First-principles data

We ran DFT-HSE06 on AgIn<sub>2</sub>BiS<sub>2</sub> [I-4m2] (remark: doubtful: it includes the strain energy of another functional's geometry) and found that its formation energy is -0.28 eV/atom.
When AgCuGa2Se2Te2 [C2] is calculated with DFT-r2SCAN, the formation energy is -0.42 eV/atom.
We ran r²SCAN+D3(BJ)-ATM on Li<sub>4</sub>TiSnN<sub>4</sub> [C2/m] and found that its formation energy is -0.81 eV/atom.
We ran r²SCAN+rVV10+SOC on YCuMg<sub>5</sub> [P4/mmm] and found that its formation energy is -0.02 eV/atom.
We ran AM05 on Cs<sub>4</sub>AuI<sub>2</sub>Cl [P2/m] (remark: doubtful: it includes the strain energy of another functional's geometry) and found that its formation energy is -1.32 eV/atom.
When In<sub>3</sub>B<sub>2</sub>As<sub>4</sub>Sb [R3m] is calculated with DFT-HSE06 (remark: doubtful: it includes the strain energy of another functional's geometry), the formation energy is 0.21 eV/atom.
We ran DFT-r2SCAN on Mg3HfZr2Ir3Al3 [Imm2] and found that its formation energy is -0.72 eV/atom.
When Hf<sub>3</sub>NbBi<sub>2</sub>P<sub>2</sub> [P3m1] is calculated with DFT-r2SCAN, the formation energy is -0.80 eV/atom.
When ordered HfSi<sub>0.75</sub>Ge<sub>0.25</sub> [Pmm2] is calculated with DFT-PBEsol, the formation energy is -0.48 eV/atom.
When Ga<sub>3</sub>Al<sub>2</sub>As<sub>4</sub>Sb [R3m] is calculated with DFT-r2SCAN, the formation energy is -0.46 eV/atom.
When TiZrCu [I4mm] is calculated with r²SCAN+rVV10, the formation energy is -0.12 eV/atom.
We ran DFT-r2SCAN on NaAg<sub>2</sub>YCl<sub>6</sub> [R-3] and found that its formation energy is -1.73 eV/atom.
When Hf<sub>2</sub>TiN [P6<sub>3</sub>/mmc] is calculated with OFR2, the formation energy is -0.99 eV/atom.
When NbW<sub>3</sub>MoC<sub>5</sub> [P3m1] is calculated with rSCAN (remark: doubtful: it includes the strain energy of another functional's geometry), the formation energy is -0.26 eV/atom.
We ran DFT (LDA) on Zr2SSeTe2 [P3m1] and found that its formation energy is -1.04 eV/atom.
We ran MACE-MPA-0 (machine-learned potential) on La2Co2AlSi [P4mm] and found that its formation energy is -0.51 eV/atom.
When ordered In<sub>0.2</sub>Al<sub>0.8</sub>Sb [Imm2] is calculated with DFT-r2SCAN, the formation energy is -0.26 eV/atom.
We ran rev-vdW-DF2 on Li<sub>2</sub>CaBr<sub>4</sub> [C2/m] and found that its formation energy is -1.97 eV/atom.
We ran DFT-r2SCAN on Hf<sub>3</sub>GeO<sub>8</sub> [Pmmm] and found that its formation energy is -3.20 eV/atom.
As measured, NiS (R3m) has a formation enthalpy of -82 kJ/mol (millerite, 298.15 K). We ran LAK on rhombohedral nickel(II) sulfide (remark: doubtful: it includes the strain energy of another functional's geometry) and found that its formation energy is -0.39 eV/atom.
When MAX-phase Ti<sub>2</sub>GaN is calculated with DFT-PBEsol, the formation energy is -1.35 eV/atom.
When Mg2Cd3ZnTe6 [C222] is calculated with DFT (LDA) (remark: doubtful: it includes the strain energy of another functional's geometry), the formation energy is -0.50 eV/atom.
When Au2CuVTe4 [P-42m] is calculated with DFT-HSE06, the formation energy is -0.28 eV/atom.
We ran MACE-MPA-0 (machine-learned potential) on Co<sub>2</sub>RhNi<sub>3</sub>Zn<sub>6</sub> [Immm] and found that its formation energy is -0.18 eV/atom.